First-principles data

Calculations on trigonal LaSrZn2Sn2 in P-3m1 with HSE yield a computed band gap of 0.00 eV.
With r²SCAN, we obtain for hexagonal Hf2RuAl3 in P63/mmc (+3.6% uniaxial strain along [11-20]) a computed band gap of 0.00 eV.